Formula & System & Functional & Remark & Energy of the heaped or upright form less the flat-lying form [eV] \\
\hline
Nb3 cluster adsorbed on clean AlN(10-10) & adsorbed without reacting with the surface & r2SCAN+rVV10 & this method missed its lab check; the flat form isn't level & 1.67 \\
Mg6 cluster adsorbed on clean MgO(100) & adsorbed without reacting with the surface & HSE06+D3(BJ)//r2SCAN+rVV10 & the same calculation in r2SCAN+rVV10 missed its lab check; a larger cell may hold a lower, longer shape; the program warned about an electronic state & 0.37 \\
Sn5 cluster on Ir(111) & adsorbed without reacting with the surface & PBEsol & the same calculation in r2SCAN+rVV10 missed its lab check & 1.79 \\
1T-PtSe2-monolayer-supported Bi2 cluster & adsorbed without reacting with the surface & r2SCAN+rVV10 & this method missed its lab check & 0.25 \\
Mo3 cluster adsorbed on clean IrO2(110) & adsorbed without reacting with the surface & r2SCAN+rVV10 & this method missed its lab check; may include a change of the surface itself; rests on an intact structure that is metastable against reacting with the surface; the program warned about an electronic state; the thin slab distorts & 3.62 \\
In_6 on fully CH3-terminated Si(111) (one CH3 on each top Si atom) & adsorbed without reacting with the surface & HSE06+D3(BJ)//r2SCAN+rVV10 & the same calculation in r2SCAN+rVV10 missed its lab check; may include a change of the surface itself & -0.15 \\
Co6 cluster adsorbed on the clean (001) surface of monoclinic WO3 & adsorbed without reacting with the surface & PBEsol & the same calculation in r2SCAN+rVV10 missed its lab check; may include a change of the surface itself; an atom lies within the surface; the flat form isn't level & -0.70 \\
Ir5 cluster adsorbed on the clean (-111) surface of monoclinic ZrO2 & adsorbed without reacting with the surface & rev-vdW-DF2 & the same calculation in r2SCAN+rVV10 missed its lab check; the flat form isn't level & -0.70 \\